Computed values

* Sc2Ge2Se2S3 (P3m1): DFT (LDA) average volume per atom 20.4 Å³ per atom
* MgCd2ZnS2O2 (Amm2), nitrogen at the sulfur position (next to 2 Zn), 1 out of 8: DFT-r2SCAN (remark: doubtful: it includes the strain energy of another functional's geometry) substitutional energy 4.23 eV
* rubidium potassium chloride RbKCl2 (R-3m): DFT-PBEsol calculated band-gap energy 4.99 eV
* InGaAsSb (11-20) surface (R3m), 4.4 Å thick layer: DFT (LDA) ionization energy 5.12 eV
* hafnium tungsten oxide HfWO4 (Cmmm), (010)-oriented surface, 3.5 Å thick layer: DFT (LDA) electron work function 5.00 eV
* Al3As2Bi (100) surface (I-4m2), 8.3 Å thick layer: LAK calculated smallest direct gap 1.325 eV
* BaSnF4 (P4/nmm), Ga substituting for Sn, 1 in 4: PBE+D3(BJ) substitutional energy 1.11 eV
* copper arsenide Cu2As (P4/nmm), (100)-oriented surface, 3.8 Å thick layer: DFT-PBEsol specific surface energy 0.89 J/m²
* Ta2AsP (Pc): DFT-PBEsol E_form -0.80 eV per atom
* YTeF (100) surface (P4/nmm), 6.1 Å thick layer: DFT (LDA) ionization energy 4.39 eV
* HfZrN2 (P-6m2), (11-20) surface, 9.4 Å film: DFT-PBE D(E) averaged from about 0.2 eV below to about 0.2 eV above EF 0.512 states/eV per atom
* ruthenium iridium oxide RuIrO4 (Cmmm), (010)-oriented surface, 6.3 Å thick layer: DFT (LDA) electron work function 6.10 eV